{"formula": "ferroelectric Pca2_1 ZrO2(001) film sandwiched between Mo(110) electrodes under short-circuit conditions", "case": "8 cation planes thick, bcc Mo strained to fit the film, abrupt single-domain model, polarization counted from cubic fluorite, polarized from bottom to top, with one O moved from the film's outermost layer into the electrode at the top interface, one per 80 Å², neutral cell", "xc": "PBEsol with a finer k-mesh on r2SCAN+rVV10 geometries", "remark": "the same calculation in r2SCAN+rVV10 missed its lab check", "film-to-electrode O transfer energy ΔE [eV]": 2.10}